C54 titanium disilicide (001) surface, 8.6 Å thick film; DFT (PBE); WF 3.67 eV [experiment: TiSi2 (Fddd): work function 3.95 eV]
MoNbS4, sheet; HSEsol (remark: doubtful: this k-mesh is coarse for a metal); WF 6.28 eV